First-principles data

compound, method, calculated minimum direct energy gap [eV]
elpasolite K2NaCoF6, r2SCAN meta-GGA, 2.55